LaY2LuO6 (P3m1), -1.5% biaxial strain in the (0001) plane | DFT-HSE06 | atomic volume 13.8 Å³/atom